Calculated properties

Within r²SCAN+rVV10, Au_3 on clean Si(100)-p(2×2) with buckled dimers (lowest heaped or upright form) is found to have a shortest Au-Au distance within the cluster of 2.60 Å, a shortest distance to a surface Si atom of 2.28 Å, a net Bader charge on the cluster of -1.18 e, a net Hirshfeld spin moment on the cluster of 0.0 μB and an adhesion energy against the free cluster frozen in this shape (positive if bound) of 5.93 eV.